DFT results

When krypton (Kr) (P63/mmc) is calculated with rVV10 (remark: doubtful: two programs disagree under rVV10), the mean atomic volume is 42.5 A^3/atom. We ran DFT (PBEsol) on Ba6Se4S (C2/m) ((100) biaxial strain, ε = -1%) and found that its ΔE vs. the undeformed cell is 1.413 meV atom⁻¹ and its average in-plane stress (σxx + σyy)/2 (tensile > 0) is -0.536 GPa. When MnIrNiAl (Pmmm) is calculated with DFT (PBEsol), the formation enthalpy is -0.42 eV per atom. When TaLaN2O (Fmmm) ((001) biaxial strain, ε = +0.75%) is calculated with HSE06 hybrid DFT, the mean atomic volume is 13.1 A^3/atom. We ran optB86b-vdW on LuCaNaH6 (P-6) and found that its mean atomic volume is 10.7 A^3/atom. When NiPt2CoW2 (P4mm) (cell parameters taken from Fe2CoPt2Ni) is calculated with DFT (PBEsol), the total magnetic moment per atom is 0.30 μB/atom. When GaNaSe2 (Ibam) is calculated with SCAN (remark: doubtful: it includes the strain energy of another functional's geometry), the formation enthalpy is -0.95 eV per atom. When AgNiZrSi2 (I-4m2) is calculated with DFT (PBEsol), the compression modulus is 161 GPa. We ran r2SCAN meta-GGA on Cu2Ni2Ir (Imm2) and found that its formation enthalpy is 0.09 eV per atom. When Al2SrBa2As4 (C2/m) is calculated with DFT-LDA (remark: doubtful: it includes the strain energy of another functional's geometry), the formation enthalpy is -0.98 eV per atom. We ran rev-vdW-DF2 on Ta4MoSSe9 (R3m) (+1.2% biaxial strain in the (0001) plane) and found that its theoretical E_gap is 0.00 eV. When SnZr5N8 (F-43m) is calculated with HSE06 hybrid DFT, the theoretical E_gap is 2.10 eV.